{"compound": "Ge3Si3N8", "space_group": "P31c", "system": "+1% biaxial strain in the (0001) plane", "method": "PBE0@PBE", "calculated minimum direct band gap [eV]": 5.697}
{"compound": "Ga4Se3S", "space_group": "P3m1", "system": "+1% biaxial strain in the (0001) plane", "method": "optB86b-vdW", "calculated minimum direct band gap [eV]": 0.619}
{"compound": "ZnGe2O5", "space_group": "Cmcm", "system": "lattice fixed to that of ZnSn2O5", "method": "GGA-PBEsol", "remark": "doubtful: the gap is so narrow that the bands may be crossed or inverted", "calculated minimum direct band gap [eV]": 0.237}
{"compound": "Mo4SSe7", "space_group": "P3m1", "system": "+0.8% (0001) biaxial strain", "method": "HSE06@PBE", "calculated minimum direct band gap [eV]": 1.492}
{"compound": "GeSi7", "space_group": "Amm2", "method": "HSE", "calculated minimum direct band gap [eV]": 1.240}
{"compound": "cubic perovskite rubidium germanium iodide", "method": "HSE06@PBE", "calculated minimum direct band gap [eV]": 0.746}
{"compound": "AlIn2As3", "space_group": "P3m1", "method": "HSE03", "calculated minimum direct band gap [eV]": 0.874}
{"compound": "cubic barium titanate", "space_group": "Pm-3m", "system": "+1.5% (001) biaxial strain", "measured": "unstrained BaTiO3 (Pm-3m): band gap 3.41 eV (thermal gap from high-temperature equilibrium conductivity (above 600 C), conductivity minimum vs PO2)", "method": "GGA-PBE", "calculated minimum direct band gap [eV]": 1.858}